| crystal | method | remark | 0 K thermochemical limit for the reaction [eV] |
|---|---|---|---|
| dissociative electron attachment to gas-phase RhF(CO)$_2$ yielding Rh(CO)$_2$⁻ + F | r²SCAN-D4//ωB97X-D3(BJ) | not checked against measurements | 2.35 |